Computed values

We ran r²SCAN+rVV10 on the reaction Al* + 3 HCl(g) + PMe3(g) → Al vacancy holding 3 H + AlCl3(PMe3)(g) at a top Al atom (originally bonded to 3 O) on clean amorphous Al2O3 surface (1.11 nm² surface cell) (remark: not checked against measurements; one patch of a glass that a learned potential made) and found that its total reaction energy per atom removed is -3.78 eV.

We ran ωB97M-V//r²SCAN+rVV10 on the reaction Y* + 3 F* + 3 CH3OH(g) → Y vacancy + Y(OCH3)3(g) + 3 HF(g) at a top Y atom (originally bonded to 8 F) on YF3 (010) surface (1.66 nm² surface cell) (remark: r2SCAN+rVV10 missed its lab check on which materials etch) and found that its total reaction energy per atom removed is 8.39 eV.

When the etch reaction NiCl2(s) + Hhfac(g) → NiCl(hfac)(g) + HCl(g) of NiCl2 (bulk) in R-3m is calculated with RPBE//r²SCAN+rVV10 (remark: only r2SCAN+rVV10 has a lab check's verdict), the total reaction energy per atom removed is 0.92 eV.

We ran RPBE//r²SCAN+rVV10 on the reaction Ga* + 3 F* + SiCl4(g) → GaF2Cl(g) + SiFCl3(g) at the added Ga atom (originally bonded to 6 F) on GaF3(01-12) with one added GaF3 unit (2.01 nm² cell) (remark: r2SCAN+rVV10 missed its lab check on which materials etch) and found that its total reaction energy per atom removed is 0.09 eV.

When the reaction La* + 3 Cl* + CH3COOH(g) → La vacancy + LaCl2(CH3COO)(g) + HCl(g) at a top La atom (originally bonded to 8 Cl) on LaCl3(10-10) (1.96 nm² cell) is calculated with HSE06-D3(BJ)//r²SCAN+rVV10 (remark: r2SCAN+rVV10 missed its lab check on which materials etch), the total reaction energy per atom removed is 4.83 eV.

When the reaction Al* + 3 F* + CH3SH(g) → Al vacancy + AlF2(SCH3)(g) + HF(g) at a top Al atom (originally bonded to 5 F) on α-AlF3(01-12) at its fivefold site (1.92 nm² cell) is calculated with rev-vdW-DF2//r²SCAN+rVV10 (remark: r2SCAN+rVV10 missed its lab check on which materials etch), the total reaction energy per atom removed is 5.46 eV.

When the reaction Sn* + 4 F* + Al(CH3)3(g) → Sn vacancy + SnF3(CH3)(g) + AlF(CH3)2(g) at a top Sn atom (originally bonded to 5 O and 1 F) on rutile-structured SnO2(110) after surface fluorination to 9.3 F/nm² (1.29 nm² surface cell) is calculated with HSE06-D3(BJ)//r²SCAN+rVV10 (remark: r2SCAN+rVV10 missed its lab check on which materials etch; sensitive to the slab's thickness), the total reaction energy per atom removed is 3.85 eV.

When the etch reaction MgCl2(s) + 2 C2H6(g) → Mg(C2H5)2(g) + 2 HCl(g) of MgCl2 (bulk) in R-3m is calculated with RPBE//r²SCAN+rVV10 (remark: only r2SCAN+rVV10 has a lab check's verdict), the total reaction energy per atom removed is 6.25 eV.

We ran RPBE//r²SCAN+rVV10 on the reaction Zr* + 4 F* + pyridine(g) → Zr vacancy + ZrF4(py)(g) (py = pyridine) at a top Zr atom (originally bonded to 6 F) on (100)-oriented β-ZrF4 surface (1.54 nm² surface cell) (remark: not checked against measurements) and found that its total reaction energy per atom removed is 0.01 eV.

When the reaction Ga* + 3 F* + SiBr4(g) → Ga vacancy + GaF2Br(g) + SiFBr3(g) at a top Ga atom (originally bonded to 3 F and 2 O) on fluorinated β-Ga2O3(010), with 11.6 F per nm² (1.37 nm² cell) is calculated with HSE06-D3(BJ)//r²SCAN+rVV10 (remark: r2SCAN+rVV10 missed its lab check on which materials etch; the surface is metastable, as it has a lower form), the total reaction energy per atom removed is 3.31 eV.

When the reaction Hf* + 4 F* + 3 HCl(g) → HfFCl3(g) + 3 HF(g) at the added Hf atom (originally bonded to 6 F) on HfF4(100) with a single HfF4 unit added (1.52 nm² surface cell) is calculated with rev-vdW-DF2//r²SCAN+rVV10 (remark: r2SCAN+rVV10 missed its lab check on which materials etch), the total reaction energy per atom removed is 2.02 eV.

When the reaction Hf* + 4 F* + 3 SiCl4(g) → Hf vacancy + HfFCl3(g) + 3 SiFCl3(g) at a top Hf atom (originally bonded to 6 F) on amorphous form of HfF4 (1.39 nm² surface cell) is calculated with RPBE//r²SCAN+rVV10 (remark: r2SCAN+rVV10 missed its lab check on which materials etch; one site of one small amorphous model), the total reaction energy per atom removed is -0.01 eV.

When the reaction Zn* + 2 F* + Hacac(g) → Zn vacancy + ZnF(acac)(g) + HF(g) at a top Zn atom (originally bonded to 5 F) on ZnF2 (110) surface (1.65 nm² surface cell) is calculated with HSE06-D3(BJ)//r²SCAN+rVV10 (remark: r2SCAN+rVV10 missed its lab check on which materials etch), the total reaction energy per atom removed is 3.03 eV.

When the reaction Cu* + HCl(g) + PF3(g) → CuCl(PF3)(g) + 0.5 H2(g) at the added Cu atom (originally bonded to 3 Cu) on Cu(111) with an adatom (1.37 nm² surface cell) is calculated with RPBE//r²SCAN+rVV10 (remark: not checked against measurements), the total reaction energy per atom removed is -0.63 eV.

We ran HSE06-D3(BJ)//r²SCAN+rVV10 on the reaction In* + 3 HCl(g) + PEt3(g) → In vacancy holding 3 H + InCl3(PEt3)(g) at a top In atom (originally bonded to 5 O) on clean In2O3(111), bixbyite (D5_3) structure (1.78 nm² surface cell) (remark: not checked against measurements; the last uptake includes an O atom's return to its site) and found that its total reaction energy per atom removed is -3.22 eV.

When the etch reaction CoCl2(s) + 2 CO(g) → CoCl2(CO)2(g) of bulk CoCl2 in R-3m is calculated with RPBE//r²SCAN+rVV10 (remark: only r2SCAN+rVV10 has a lab check's verdict; another spin state is close in energy), the total reaction energy per atom removed is -0.90 eV.